First-principles data

Sc2AlIn [Fm-3m], lattice parameters set to Sc2ZnIn values by HSE06 hybrid DFT → calculated electronic band gap 0.00 eV
YHfIn2 [P4/mmm] by HSE06 hybrid DFT → calculated electronic band gap 0.00 eV
BN [Fmm2], +1.8% shear strain between [001] and [010] by HSE06 hybrid DFT → calculated electronic band gap 4.70 eV [expt.: unstrained BN (phase not stated): band gap 6.0 eV (indirect)]
Ba2SrPbSe4 [P2/m], biaxially strained by +0.75% in the (001) plane by GW (G0W0 from HSE06) → calculated electronic band gap 3.26 eV
Hf3Au6Zn2Ga [Immm], lattice parameters set to Hf3Rh6Zn2Ga values by HSE06 hybrid DFT → calculated electronic band gap 0.00 eV
MgYSn2 [I4/mmm] by rev-vdW-DF2 → calculated electronic band gap 0.00 eV
Ag2Ga2STe3 [C2], under 4.5 GPa pressure by HISS+SOC → calculated electronic band gap 1.96 eV
TiC [Immm], lattice parameters set to TiB values by HSE06 hybrid DFT → calculated electronic band gap 0.00 eV
Pd5Zn [C2/m] by vdW-DF2 → calculated electronic band gap 0.00 eV
Mn2CoZn [P4mm] by DFT-LDA → calculated electronic band gap 0.00 eV
HgZnS2 [Pmn2_1] by HSE06 hybrid DFT → calculated electronic band gap 1.48 eV
CoRh2Zn [P4/mmm] by HSE06 hybrid DFT → calculated electronic band gap 0.00 eV